Calculated properties

compound & space group & functional & average electronic part of the relative permittivity & orientationally averaged refractive index in the long-wavelength limit \\
\hline
CsRbMgFeH6 & P3m1 & SG4 & 3.723 & 1.929 \\